Computed values

gaseous CrBr4, name: chromium tetrabromide by ωB97M-V//ωB97X-D3(BJ) (remark: a ground state's spin is unsure; spin-contaminated) → change in the cation's energy on relaxing from the neutral's geometry -0.14 eV
gaseous InCl3(NHMe2), name: trichloro(dimethylamine)indium by ωB97M-V//ωB97X-D3(BJ) → change in the cation's energy on relaxing from the neutral's geometry (the cation is in loosely held pieces) -1.68 eV
gaseous TaCl2(OEt), name: dichloro(ethoxo)tantalum by ωB97M-V//ωB97X-D3(BJ) (remark: spin-contaminated) → change in the cation's energy on relaxing from the neutral's geometry -0.14 eV, change in the anion's energy on relaxing from the neutral's geometry -0.22 eV
gaseous In(tBu)3, name: tris(tert-butyl)indium by ωB97M-V//ωB97X-D3(BJ) → change in the cation's energy on relaxing from the neutral's geometry -0.82 eV
gaseous MoO2Cl2(NMe3), name: dichlorodioxo(trimethylamine)molybdenum by ωB97M-V//ωB97X-D3(BJ) → change in the cation's energy on relaxing from the neutral's geometry (the cation is in loosely held pieces) -2.23 eV, change in the anion's energy on relaxing from the neutral's geometry -0.50 eV
gaseous OsH3, name: osmium trihydride by ωB97M-V//ωB97X-D3(BJ) → change in the cation's energy on relaxing from the neutral's geometry -0.28 eV
gaseous Ir(PF3)3, name: tris(trifluorophosphine)iridium by ωB97M-V//ωB97X-D3(BJ) → change in the cation's energy on relaxing from the neutral's geometry -0.80 eV, change in the anion's energy on relaxing from the neutral's geometry -1.01 eV
gaseous AlMe(NiPr2), name: (diisopropylamido)(methyl)aluminium by ωB97M-V//ωB97X-D3(BJ) → change in the cation's energy on relaxing from the neutral's geometry -1.35 eV, change in the anion's energy on relaxing from the neutral's geometry -0.33 eV
gaseous InH(OEt), name: ethoxohydridoindium by ωB97M-V//ωB97X-D3(BJ) → change in the cation's energy on relaxing from the neutral's geometry -1.13 eV, change in the anion's energy on relaxing from the neutral's geometry -0.48 eV
gaseous Ni(CO)(PH3), name: carbonyl(phosphine)nickel by ωB97M-V//ωB97X-D3(BJ) → change in the cation's energy on relaxing from the neutral's geometry -0.36 eV
gaseous TiF2, name: titanium difluoride by ωB97M-V//ωB97X-D3(BJ) → change in the cation's energy on relaxing from the neutral's geometry -0.23 eV, change in the anion's energy on relaxing from the neutral's geometry -0.07 eV
gaseous SnH2(PMe3), name: dihydrido(trimethylphosphine)tin by ωB97M-V//ωB97X-D3(BJ) → change in the cation's energy on relaxing from the neutral's geometry -0.62 eV
gaseous thiophene by ωB97M-V//ωB97X-D3(BJ) → change in the cation's energy on relaxing from the neutral's geometry -0.22 eV
gaseous Zr(NEt2), name: (diethylamido)zirconium by ωB97M-V//ωB97X-D3(BJ) (remark: a ground state's spin is unsure) → change in the cation's energy on relaxing from the neutral's geometry (the cation is rearranged) -0.17 eV, change in the anion's energy on relaxing from the neutral's geometry -0.12 eV
gaseous VO, name: vanadium monoxide by ωB97M-V//ωB97X-D3(BJ) → change in the cation's energy on relaxing from the neutral's geometry -0.06 eV, change in the anion's energy on relaxing from the neutral's geometry -0.02 eV
gaseous SnMe(NMe2)3, name: tris(dimethylamido)(methyl)tin by ωB97M-V//ωB97X-D3(BJ) → change in the cation's energy on relaxing from the neutral's geometry -0.49 eV